Calculated properties

We ran RPBE at r2SCAN's lattice on the (N_O–In_Zn) defect complex in B4 ZnO (charge 0, C3v symmetry) and found that its mean N–Zn distance (defect N to 3 Zn neighbours) is 1.926 Å.